Simulation summary

binary-encounter-Bethe (BEB) theory on G0W0 levels//ωB97X-D3(BJ) predicts that gaseous In(tBu)2 (name: bis(tert-butyl)indium) (remark: this method missed its lab check) has a maximum total electron-impact ionization cross section of 29.5 Å².